First-principles data

* single Ir atom adsorbed on the Mo(110) surface at a biaxial tensile strain of 3%: r²SCAN+rVV10 nearest-neighbor Mo distance at the lowest-energy site 2.43 Å, vertical distance above the outermost atom of the clean surface, at the minimum-energy site 1.71 Å, net Bader charge at the lowest-energy adsorption site -0.91 e, adatom spin moment magnitude (Hirshfeld) at the preferred adsorption site 0.00 μB